First-principles data

Task: estimate the rigid-ion Morse (force field) result for Ba3ZrTiSnO9 (Amm2) (remark: doubtful: the cell and its end members may not have kept one structure).
Answer: energy of mixing from Ba3Ti2SnO9 and Ba3Zr2SnO9 in the Cmmm structure 0.348 meV/atom